formula; space group; expt.; theory; result
CoNiPtCu4; C2/c, #15; -; PBEsol; "density 11.50 g/cm³; mean distance to the nearest neighbour 2.481 Å; lattice constant a 4.437 Å; lattice constant b 17.71 Å; lattice constant c 4.446 Å; β of the conventional cell 110.4 °"
Ba2Sn2S5O; I4/mmm, #139; -; r2SCAN; "density 4.850 g/cm³; mean distance to the nearest neighbour 2.566 Å; lattice constant a 7.204 Å; lattice constant c 9.082 Å; mean distance from O to its 2 nearest neighbours 2.029 Å; mean distance from S to its 2 nearest neighbours 2.549 Å"
Fr6H2BrF3; Cm, #8; -; HSE06; "density 5.764 g/cm³; mean distance to the nearest neighbour 3.122 Å; lattice constant a 24.20 Å; lattice constant b 4.570 Å; lattice constant c 8.070 Å; β of the conventional cell 107.6 °"
Ti3Pd3Si2Ge; P-6; -; r2SCAN; "density 7.266 g/cm³; mean distance to the nearest neighbour 2.521 Å; lattice constant a 6.488 Å; lattice constant c 3.709 Å; mean distance from Ge to its 9 nearest neighbours 2.641 Å; mean distance from Si to its 9 nearest neighbours 2.571 Å"
ScAl3Te6; R3, #146; -; r2SCAN; "density 5.261 g/cm³; mean distance to the nearest neighbour 2.810 Å; lattice constant a 7.052 Å; lattice constant c 19.61 Å; mean distance from Sc to its 6 nearest neighbours 2.932 Å; mean distance from Al to its 6 nearest neighbours 2.817 Å"
Th4CuAg3As4O4; I-42m, #121; -; r2SCAN; "density 9.723 g/cm³; mean distance to the nearest neighbour 2.528 Å; lattice constant a 5.677 Å; lattice constant c 17.80 Å; mean distance from Cu to its 4 nearest neighbours 2.626 Å; mean distance from Ag to its 4 nearest neighbours 2.693 Å"
Ni10Al2SeS3; Amm2; -; r2SCAN+rVV10; "density 6.224 g/cm³; mean distance to the nearest neighbour 2.262 Å; lattice constant a 4.978 Å; lattice constant b 4.978 Å; lattice constant c 17.57 Å; mean distance from Se to its 4 nearest neighbours 2.308 Å"
Nb6Co2BiSb; Pm; -; r2SCAN; "density 9.180 g/cm³; mean distance to the nearest neighbour 2.533 Å; lattice constant a 7.239 Å; lattice constant b 3.680 Å; lattice constant c 7.475 Å; β of the conventional cell 114.0 °"
Sc2TaNbO8; I-4, #82; -; PBEsol; "density 6.334 g/cm³; mean distance to the nearest neighbour 1.937 Å; lattice constant a 4.981 Å; lattice constant c 10.39 Å; mean distance from Nb to its 4 nearest neighbours 1.887 Å; mean distance from Ta to its 4 nearest neighbours 1.902 Å"
Ba4Mg4SiGe3; Pm, #6; -; r2SCAN; "density 4.375 g/cm³; mean distance to the nearest neighbour 3.027 Å; lattice constant a 8.223 Å; lattice constant b 4.785 Å; lattice constant c 8.610 Å; β of the conventional cell 90.26 °"
lanthanum gallate; Imma, #74; LaGaO3 (perovskite, Pnma): density 7.208 g/cm³ (from unit-cell volume); HSE06; "density 7.238 g/cm³; mean distance to the nearest neighbour 2.058 Å; lattice constant a 5.480 Å; lattice constant b 7.765 Å; lattice constant c 5.534 Å; mean distance from Ga to its 6 nearest neighbours 1.979 Å"
La2Pd4AgGa3; P-4m2, #115; -; PBEsol; "density 8.821 g/cm³; mean distance to the nearest neighbour 2.663 Å; mean distance from Pd to its 4 nearest neighbours 2.590 Å"